DFT results

## Pt3 Zn5 [Cmmm]
DFT (PBEsol) results
electronic density of states near the Fermi level (within about 0.2 eV): 0.244 states/eV per atom
arithmetic mean of the Voigt and Reuss shear moduli: 61.98 GPa
Hill Young's modulus EH: 166.3 GPa
Hill-averaged Poisson ratio: 0.341
polycrystalline longitudinal sound velocity: 4.354 km s⁻¹
speed of sound (shear waves, polycrystal): 2.137 km s⁻¹

## Co1 In2 Pd1 Ti2 Zn2 [P-4m2]
r²SCAN+rVV10 results
electronic density of states near the Fermi level (within about 0.2 eV): 0.334 states/eV per atom

## Hf1 Mo1 Se2 Te2 [P3m1]
DFT (r2SCAN) results
electronic density of states near the Fermi level (within about 0.2 eV): 0.314 states/eV per atom

## Al1 In2 P3 [P-3m1], biaxially strained by -2% in the (0001) plane
DFT (PBEsol) results
electronic density of states near the Fermi level (within about 0.2 eV): 0.480 states/eV per atom
directionally averaged bare plasma frequency: 5.651 eV
free-carrier plasma energy in the ab plane: 5.676 eV
ħω_p,c: 5.601 eV
mean ρ0 × λ over crystal directions: 11.26 10⁻¹⁶ Ω m²
ab-plane ρ × λ: 10.93 10⁻¹⁶ Ω m²

## ordered Sr0.5Ca0.5IrFeGe2 [C222]
hybrid DFT (HSE06) results
electronic density of states near the Fermi level (within about 0.2 eV): 0.293 states/eV per atom
degree of spin polarisation around EF: 19.95 %
largest atomic spin magnetic moment: 3.261 Bohr magnetons

## Cd1 Ni1 Rh1 Sc1 [F-43m]
DFT (r2SCAN) results
electronic density of states near the Fermi level (within about 0.2 eV): 0.573 states/eV per atom
average Fermi velocity: 3.576 10⁵ m/s

## L12 Ni3Ge, biaxially strained by -4.5% in the (111) plane
DFT (LDA) results
remark: doubtful: the average over energy may be far from the value at the Fermi level itself, and can even change the other way
electronic density of states near the Fermi level (within about 0.2 eV): 0.498 states/eV per atom

## SrAgGaGe2 [I-4m2]
OFR2 results
electronic density of states near the Fermi level (within about 0.2 eV): 0.253 states/eV per atom

## rock-salt titanium carbide [Fm-3m], +0.5% uniaxial strain parallel to [110]
DFT (r2SCAN) results
electronic density of states near the Fermi level (within about 0.2 eV): 0.128 states/eV per atom
E_strain: 0.335 meV atom⁻¹
longitudinal stress in uniaxial tension (+) or compression (−): 2.190 GPa

## Al1 O6 Sr2 Ti1 [Fm-3m]
DFT (LDA) results
electronic density of states near the Fermi level (within about 0.2 eV): 0.425 states/eV per atom

## Al7 Cu1 [Cmmm]
r²SCAN+D3(BJ)+SOC results
electronic density of states near the Fermi level (within about 0.2 eV): 0.316 states/eV per atom

## La3RhAl3Ge2 [P-62m]
HISS+SOC results
electronic density of states near the Fermi level (within about 0.2 eV): 0.213 states/eV per atom

## Pb2 Rh1 [I4/mcm]
DFT (PBEsol) results
electronic density of states near the Fermi level (within about 0.2 eV): 0.520 states/eV per atom

## Cu2 La1 Mg1 [Fm-3m], (111) plane strained biaxially by +3.6%, remaining dimensions unchanged
DFT (LDA) results
electronic density of states near the Fermi level (within about 0.2 eV): 0.748 states/eV per atom
average Fermi velocity: 4.100 10⁵ m/s
mean in-plane stress (negative in compression): 4.428 GPa

## In2 Si2 Y1 [I4/mmm]
vdW-DF2 results
electronic density of states near the Fermi level (within about 0.2 eV): 0.555 states/eV per atom

## Al1 Cu2 Y3 [P4/mmm]
DFT (PBEsol) results
electronic density of states near the Fermi level (within about 0.2 eV): 0.609 states/eV per atom
arithmetic mean of the Voigt and Reuss shear moduli: 35.74 GPa
Hill Young's modulus EH: 92.30 GPa
C11: 107.6 GPa
C12: 54.93 GPa
C13: 57.60 GPa